HSE06 predicts that the (110) surface of RuCo2Al3 (P4/mmm) (4.1 Å film) has a spin polarization ratio near the Fermi energy of 31.95 %.
HSE06 predicts that Ru$_{7}$Rh$_{2}$Pt$_{5}$ (P3m1) has a density of states within about 0.4 eV of the Fermi energy of 0.928 states/eV per atom.
r2SCAN predicts that a (110) film of MgTiCuIn (about 11 Å thick, with Sn for the outermost In) has a net magnetization of 0.26 μB per atom.
PBEsol predicts that Ga substituting for Pt (Ga$_{\mathrm{Pt}}$) (8-fold site) in Ca$_{2}$Pt$_{6}$Pd$_{2}$P (Cm) (1 in 18) has a density of states within about 0.4 eV of the Fermi energy of 0.455 states/eV per atom.
r2SCAN gives the (110) CsCl-type TiRu surface (12.9 Å film) a ⟨d$_{NN}$⟩ of 2.608 angstrom, an extent of the slab's atomic coordinates along the surface normal of 10.88 angstrom and a shortest interatomic distance d$_{min}$ of 2.520 angstrom.
LDA predicts that the (100) CoPd$_{3}$ surface (I4/mmm) (3.8 Å film) has a vacuum work function of 5.27 eV.
HSE06 gives Mg$_{8}$N$_{4}$HF$_{3}$ (R-3m) a computed band gap of 3.31 eV.
HSE03 gives TaCu$_{2}$Al (P4/mmm) a density of states within about 0.4 eV of the Fermi energy of 0.413 states/eV per atom.
PBEsol predicts that the (001) Cr$_{6}$Rh$_{5}$Pt surface (Immm) (16.7 Å film) (remark: doubtful: the cells may be in different spin or electronic states, so their differences needn't come from the stated change) has a net magnetization of 0.16 μB per atom.
HSE06 predicts that the (100) Cd$_{4}$HgS$_{4}$Te surface (Imm2) (8.5 Å film) has a ⟨d$_{NN}$⟩ of 2.525 angstrom, an extent of the slab's atomic coordinates along the surface normal of 7.021 angstrom and a shortest interatomic distance d$_{min}$ of 2.478 angstrom.
HSE06 predicts that the (100) cadmium monoxide surface (I4/mcm) (7.6 Å film) has a valence band maximum below the vacuum level of 5.54 eV.
PET-MAD-S 1.6 (machine-learned potential) gives Y$_{2}$ZnGa$_{3}$ (P3m1) a ΔH$_{f}$ of -0.73 eV per atom.
HSE06+D3(BJ) predicts that a sheet of MnFeS$_{2}$ (P-4m2) (1 layer) has a density of states within about 0.2 eV of the Fermi energy of 0.307 states/eV per atom, a spin polarization ratio near the Fermi energy of 98.63 % and a maximum site-projected spin moment of 3.916 Bohr magnetons.
HSE06 predicts that the (11-20) Sr$_{2}$YSbO$_{6}$ surface (R-3) (8.8 Å film) has a conduction band minimum below the vacuum level of 2.63 eV.
HSE06 gives the (010) Ga$_{2}$Al$_{2}$NP$_{3}$ surface (Cm) (5.5 Å film) a computed band gap of 1.31 eV.
MACE-MPA-0+D3(BJ) (machine-learned potential) gives O substituting for N (O$_{\mathrm{N}}$) (site 8 of 8) in YScN$_{2}$ (R3m) (1 in 24) a substitutional energy of -3.49 eV.
PBEsol gives the (11-20) surface of VNiGa (P-6m2) (8.1 Å film) a density of states within about 0.2 eV of the Fermi energy of 1.196 states/eV per atom.
HSE03 predicts that the (110) surface of Ca3SnSe4 (P4/mmm) (11.8 Å film) (remark: doubtful: it includes the strain energy of another functional's geometry) has a surface energy of 0.31 J m⁻².
r2SCAN gives Ca substituting for La in La4Si3 (I-43d) (3.12% Ca) a density of states within about 0.4 eV of the Fermi energy of 0.519 states/eV per atom.
r2SCAN gives the (001) surface of YPdGe2 (Cmcm) (6.4 Å film) a density of states within about 0.2 eV of the Fermi energy of 0.654 states/eV per atom.
r2SCAN gives Au substituting for Ir (Au$_{\mathrm{Ir}}$) in LaTa$_{2}$Ir$_{2}$ (I4/mmm) (1 in 10) a cell parameter a of 4.481 angstrom, a c of 10.70 angstrom, a ⟨d⟩ from the doped site to its 5 NNs of 2.716 angstrom and a relative change in mean atomic volume of 1.055 %.
PBEsol predicts that a neutral Pd antisite on the Te site (Pd$_{\mathrm{Te}}$) in CrPd$_{5}$Te (P4/mmm) (28-atom cell, from the pure elements) (remark: not the ground state) has a defect formation enthalpy ΔH$_{f}$ of 1.39 eV.
PBEsol predicts that a neutral Sr antisite on the Ba site (Sr$_{\mathrm{Ba}}$) in Ba$_{4}$SrCa$_{3}$ (P4/mmm) (32-atom cell, from the pure elements) has a defect formation enthalpy ΔH$_{f}$ of 0.00 eV.
v2-sregTM predicts that Cd substituting for Sn (Cd$_{\mathrm{Sn}}$) (9-fold site) in Ba$_{3}$In$_{2}$Sn$_{3}$ (Cmcm) (16.7% Cd) has a density of states within about 0.4 eV of the Fermi energy of 0.455 states/eV per atom.